Simulation summary

GGA-PBEsol gives the (101) surface of TaNb4Mn5 (P4/mmm) (5.9 Å film) a mean density of states in a window of roughly ±0.2 eV centred on EF of 1.049 states/eV per atom.

HSE predicts that the (100) surface plane of CaRhSi (P4/nmm, tetragonal) (thickness t = 8.2 Å) has a mean density of states in a window of roughly ±0.2 eV centred on EF of 0.325 states/eV per atom.

TASK gives the (11-20) surface of BaIrO3 (P63mc) (11.4 Å film) a mean density of states in a window of roughly ±0.2 eV centred on EF of 0.439 states/eV per atom.

LDA gives the (100) surface plane of YZnGa3 (I4mm, tetragonal) (thickness t = 12.5 Å) a mean density of states in a window of roughly ±0.2 eV centred on EF of 0.288 states/eV per atom.

r²SCAN predicts that Fe4Co3PtNi2 (Amm2) has a mean density of states in a window of roughly ±0.2 eV centred on EF of 0.756 states/eV per atom, a DOS spin polarization near EF of -67.88 % and a maximum local spin moment of 3.000 μB.

GGA-PBEsol gives the (100) surface plane of SrRu2GeAs (I4mm, tetragonal) (thickness t = 4.2 Å) a mean density of states in a window of roughly ±0.2 eV centred on EF of 1.079 states/eV per atom.

r²SCAN predicts that NbMnIrAl (F-43m, cubic) has a mean density of states in a window of roughly ±0.2 eV centred on EF of 0.041 states/eV per atom, a Hill-averaged shear modulus GH of 129.2 GPa, an E_Hill of 328.9 GPa, a stiffness matrix element C11 of 406.9 GPa, a stiffness matrix element C12 of 159.0 GPa and a stiffness matrix element C44 of 132.8 GPa.

GGA-PBEsol gives the (10-10) surface plane of Sc6IrSb2 (P-62m, hexagonal) (thickness t = 6.6 Å) a mean density of states in a window of roughly ±0.2 eV centred on EF of 1.275 states/eV per atom.

r²SCAN gives the (110) surface plane of Fe4PdNi5 (Pmmm, orthorhombic) (thickness t = 8.2 Å) a mean density of states in a window of roughly ±0.2 eV centred on EF of 0.753 states/eV per atom, a DOS spin polarization near EF of -68.01 % and a maximum local spin moment of 3.145 μB.

HSE gives the (110) surface plane of Y2CuGa (Fm-3m, cubic) (thickness t = 7.4 Å) a mean density of states in a window of roughly ±0.2 eV centred on EF of 0.527 states/eV per atom.

rev-vdW-DF2 predicts that a slab model of the (110) surface of SrCaAuAg (film thickness ~8 Å) has a mean density of states in a window of roughly ±0.2 eV centred on EF of 0.664 states/eV per atom.

r²SCAN predicts that IrCo3Ni (R3m, rhombohedral) has a mean density of states in a window of roughly ±0.2 eV centred on EF of 0.829 states/eV per atom, a DOS spin polarization near EF of -56.01 %, a Hill-averaged shear modulus GH of 120.6 GPa, an E_Hill of 309.2 GPa, a stiffness matrix element C11 of 464.1 GPa and a stiffness matrix element C12 of 155.8 GPa.